First-principles data

[r2SCAN+rVV10] (101)-oriented alpha-cristobalite SiO₂ with a silanol number of 4.9 OH/nm2 (all single silanols), reaction O-Si(SiCl3)Cl2* + iPrOH → O-Si(SiCl3)Cl(OiPr)* + HCl (co-reactant's ligand exchange; following O-H* + Si2Cl6 → O-Si(SiCl3)Cl2* + HCl; the grafted Si is bonded to one O of the surface; SiCl3 = trichlorosilyl), 1.63 nm² cell: saddle-point distance R(Si···O) of the bond formed in the reaction = 1.77 angstrom, saddle-point distance R(H···O) of the bond formed in the reaction = 1.58 angstrom, saddle-point distance R(H···Cl) of the bond formed in the reaction = 2.23 angstrom, transition-state O-H bond length, shorter of the two bonds broken = 0.98 angstrom, interatomic O-H distance at the TS for the longer of two bonds that break = 1.02 angstrom, saddle-point distance R(Si···Cl) of the bond broken in the reaction = 2.51 angstrom